Within r²SCAN, ZnAl$_5$S$_8$ [#216] (remark: doubtful) is found to have a density of states N(E) averaged over approximately E$_F$ ± 0.4 eV of 0.153 states/eV per atom.
Within TASK, a neutral carbon self-interstitial (C$_\text{i}$) in YScCTe [#186] (32-atom simulation cell) is found to have a density of states N(E) averaged over approximately E$_F$ ± 0.4 eV of 0.179 states/eV per atom.
Au$_9$Ag$_2$Sn [#123] was studied in r2SCAN+SOC, where its density of states N(E) averaged over approximately E$_F$ ± 0.4 eV equals 0.335 states/eV per atom.
Within HSE, Ca$_8$Mg$_2$In [#44] is found to have a density of states N(E) averaged over approximately E$_F$ ± 0.4 eV of 0.673 states/eV per atom.
SrMg$_5$Sn$_2$O [#8] was studied in MS-PBEl, where its density of states N(E) averaged over approximately E$_F$ ± 0.4 eV equals 0.283 states/eV per atom.
Within r2SCAN+SOC, germanium-site arsenic (AsGe) (4-fold site) in La$_2$Ni$_4$AgGe$_3$ [#21] (1-in-9 replacement) is found to have a density of states N(E) averaged over approximately E$_F$ ± 0.4 eV of 0.648 states/eV per atom.
A neutral silver-on-indium antisite (AgIn) (5-fold site) in Ba$_2$AgIn$_3$Sn$_4$ [#115] (30-atom simulation cell) was studied in optB88-vdW, where its density of states N(E) averaged over approximately E$_F$ ± 0.4 eV equals 0.380 states/eV per atom.
MgLaCoAl2 [P4/mmm] was studied in revTPSS, where its density of states N(E) averaged over approximately E$_F$ ± 0.4 eV equals 0.405 states/eV per atom.
ZrTeS2 [Pm] was studied in LAK, where its density of states N(E) averaged over approximately E$_F$ ± 0.4 eV equals 0.133 states/eV per atom.
A neutral vacant boron site (VB) (site 3 of 4) in GaB$_4$P$_5$ [#160] (40-atom simulation cell) was studied in GGA-PBEsol, where its density of states N(E) averaged over approximately E$_F$ ± 0.4 eV equals 0.150 states/eV per atom.
Within GFN1-xTB (tight binding), sulfur-site oxygen (OS) (6-fold site) in Nb$_3$S$_4$ [#176] (1-in-16 replacement) is found to have a density of states N(E) averaged over approximately E$_F$ ± 0.4 eV of 0.957 states/eV per atom.
PdCu$_5$Zn$_6$ [#65] was studied in LDA, where its density of states N(E) averaged over approximately E$_F$ ± 0.4 eV equals 0.286 states/eV per atom.
Within LDA, IrRhZnSi [F-43m] is found to have a density of states N(E) averaged over approximately E$_F$ ± 0.4 eV of 0.457 states/eV per atom.
Within HSE12s, a neutral Ta-on-Hf antisite in Hf2Ta2C3 [P-1] (35-atom cell) is found to have a density of states N(E) averaged over approximately E$_F$ ± 0.4 eV of 0.244 states/eV per atom.
CaPd3Si2 [Imm2] was studied in GGA-PBEsol, where its density of states N(E) averaged over approximately E$_F$ ± 0.4 eV equals 0.369 states/eV per atom.
Within HSE, barium-site strontium (SrBa) in Ba$_2$Pt$_4$Ga$_3$Sb [#21] (1-in-6 replacement) is found to have a density of states N(E) averaged over approximately E$_F$ ± 0.4 eV of 0.314 states/eV per atom.
Within HSE03, hafnium-site lithium (LiHf) (4-fold site) in Hf$_3$Ge$_2$ [#127] (1-in-18 replacement) is found to have a density of states N(E) averaged over approximately E$_F$ ± 0.4 eV of 0.463 states/eV per atom.
Within r2SCAN+SOC, a neutral vacant tellurium site (VTe) in Cu$_3$SiTe$_4$ [#121] (32-atom simulation cell) is found to have a density of states N(E) averaged over approximately E$_F$ ± 0.4 eV of 0.386 states/eV per atom.
Aluminum-site germanium (GeAl) (8-fold site) in TiIr$_2$RhAl$_4$ [#166] (1-in-16 replacement) was studied in GGA-PBEsol (remark: not the ground state), where its density of states N(E) averaged over approximately E$_F$ ± 0.4 eV equals 0.551 states/eV per atom, its total magnetization of the cell equals 0.000 μB and its largest on-site spin moment equals 0.000 μB.
Within rSCAN, B20 nickel monosilicide [#198] is found to have a density of states N(E) averaged over approximately E$_F$ ± 0.4 eV of 0.324 states/eV per atom.
Ruthenium-site molybdenum (MoRu) (site 4 of 5) in Ru$_5$Co$_3$ [#156] (with 5% molybdenum) was studied in r²SCAN, where its density of states N(E) averaged over approximately E$_F$ ± 0.4 eV equals 0.944 states/eV per atom, its spin polarization around the Fermi energy equals -12.24 %, its total magnetization of the cell equals 20.71 μB and its largest on-site spin moment equals 1.946 μB.
Magnesium-site lead (PbMg) (13-fold site) in Mg$_6$PtGa$_2$ [#157] (1-in-36 replacement) was studied in BLYP, where its density of states N(E) averaged over approximately E$_F$ ± 0.4 eV equals 0.361 states/eV per atom.
Substitutional yttrium (YSb) in rhombohedral antimony [#166] (with 6.25% yttrium) was studied in GGA-PBEsol, where its density of states N(E) averaged over approximately E$_F$ ± 0.4 eV equals 0.227 states/eV per atom.
Within GGA-PBEsol, a neutral Ru-on-Al antisite in Hf6RuAl2 [P-62m] (27-atom cell) is found to have a density of states N(E) averaged over approximately E$_F$ ± 0.4 eV of 0.976 states/eV per atom.
Within vdW-DF-cx, Ti$_2$CrTa$_3$C$_6$ [#12] is found to have a density of states N(E) averaged over approximately E$_F$ ± 0.4 eV of 0.356 states/eV per atom, a spin polarization around the Fermi energy of 10.90 % and a largest on-site spin moment of 1.559 μB.
Tungsten-site niobium (NbW) in B2 WMo (1-in-16 replacement) was studied in HSE, where its density of states N(E) averaged over approximately E$_F$ ± 0.4 eV equals 0.367 states/eV per atom.
Germanium-site tin (SnGe) (site 2 of 2) in Mo$_{12}$PtGe$_3$ [#47] (1-in-6 replacement) was studied in r²SCAN, where its density of states N(E) averaged over approximately E$_F$ ± 0.4 eV equals 0.513 states/eV per atom.
Within HSE, copper-site zinc (ZnCu) in Rh$_2$CuSi [#225] (1-in-8 replacement) is found to have a density of states N(E) averaged over approximately E$_F$ ± 0.4 eV of 0.233 states/eV per atom.
Within HSEsol, a neutral vacant silicon site (VSi) (6-fold site) in Y$_2$Au$_2$Si$_3$ [#11] (28-atom simulation cell) is found to have a density of states N(E) averaged over approximately E$_F$ ± 0.4 eV of 0.248 states/eV per atom.
Br substituting for Te in kotulskite (PdTe) [P63/mmc] (1 in 24) was studied in rev-vdW-DF2 (remark: doubtful), where its density of states N(E) averaged over approximately E$_F$ ± 0.4 eV equals 0.465 states/eV per atom.
A neutral Sc-on-Se antisite in YScSe2 [P-3m1] (36-atom cell) was studied in HSE03, where its density of states N(E) averaged over approximately E$_F$ ± 0.4 eV equals 0.584 states/eV per atom.
Within GGA-PBEsol, CsRu$_2$P$_2$ [#139] is found to have a density of states N(E) averaged over approximately E$_F$ ± 0.4 eV of 0.491 states/eV per atom, a Hill shear modulus of 34.49 GPa, a polycrystalline Young's modulus (Hill) of 85.90 GPa, a C$_{11}$ of 136.4 GPa, a C$_{12}$ of 84.09 GPa and a C$_{13}$ of 22.93 GPa.